DFT results

1. BiNiLa (#194), Cd incorporated on the Bi sublattice, 1 out of 12: DFT-r2SCAN lattice constant a 4.524 Å, unit-cell edge length c 16.89 Å, mean distance between the dopant and its 3 nearest neighbours 2.569 Å, volume change per atom -0.476 %
2. VW$_{3}$S$_{4}$Te$_{4}$ (#156), Se incorporated on the Te sublattice (site 2 of 4), 1 out of 16: rVV10 N(E) within ~0.4 eV of E$_{F}$ 0.240 states/eV per atom, degree of spin polarisation around E$_{F}$ -14.90 %, net spin magnetization integrated over the cell 3.705 μB, max. atomic spin moment m$_{s}$ 0.802 μB
3. Sn$_{4}$Au$_{3}$Ba$_{2}$As (#115), neutral As-on-Sn antisite defect (site 3 of 3), 30-atom cell, μ$_{i}$ = μ$_{i}$(pure element): r2SCAN+SOC (remark: doubtful: it includes the strain energy of another functional's geometry) defect formation energy 0.27 eV
4. strontium sulfide, film, in (001) orientation,, ~15 Å thick, outermost Sr replaced by Zn: BLYP conduction band minimum below the vacuum level 6.06 eV